DFT results

Compound; Space group; Case; Theory; Remark; Result
molybdenum trichloride; Pm3̄m; at 1 GPa; WC; -; "electronic DOS in a window of about ±0.2 eV centered on the Fermi energy 1.192 states/eV per atom; Fermi-surface average of vF 3.911 10⁵ m/s"
PdSi₂; I4/mmm; -; OFR2; -; "electronic DOS in a window of about ±0.2 eV centered on the Fermi energy 0.451 states/eV per atom; Fermi-surface average of vF 6.945 10⁵ m/s; structural energy difference relative to the C2/m form 242.9 meV atom⁻¹"
UFeS₃; Cmcm; -; DFT-r2SCAN; doubtful: it relaxed to a cell whose proportions differ from the given one's by over 8%; "electronic DOS in a window of about ±0.2 eV centered on the Fermi energy 0.159 states/eV per atom; spin polarisation in the vicinity of the Fermi level 40.58 %; maximum site-projected spin moment 3.435 μB"
MnIr₃Al₂; P3̄m1; at 5 GPa; DFT-r2SCAN; -; "electronic DOS in a window of about ±0.2 eV centered on the Fermi energy 0.326 states/eV per atom; spin polarisation in the vicinity of the Fermi level 64.78 %; maximum site-projected spin moment 3.643 μB"
Sc4RhCo2Mg; R-3m; -; DFT-r2SCAN; doubtful: a missing or small moment may come from starting with too little spin, or none; electronic DOS in a window of about ±0.2 eV centered on the Fermi energy 0.383 states/eV per atom
Mg₃La₄Ge; P4/mmm; -; DFT-r2SCAN; -; electronic DOS in a window of about ±0.2 eV centered on the Fermi energy 0.937 states/eV per atom
Ba₂AgAuIn; Imm2; -1.2% uniaxial strain along [010]; DFT (LDA); -; electronic DOS in a window of about ±0.2 eV centered on the Fermi energy 0.678 states/eV per atom
PtCuAl₂; Cmme; -; DFT-r2SCAN; -; electronic DOS in a window of about ±0.2 eV centered on the Fermi energy 0.199 states/eV per atom